Calculated properties

compound  case  theory  remark  formation energy of the added O (relative to O2 at 0 K, uncorrected) [eV]
a shorted capacitor of polar (Pca21) Hf0.5Zr0.5O2 (111) between Ru(0001) electrodes  6 cation planes thick, ordered alloy, hcp Ru strained to fit the film, abrupt single-domain model, polarization counted from cubic fluorite, polarized from bottom to top, with one added O atom in the top electrode, one per 45 Å², neutral cell  LDA on r2SCAN+rVV10 geometries  not checked against measurements  -0.39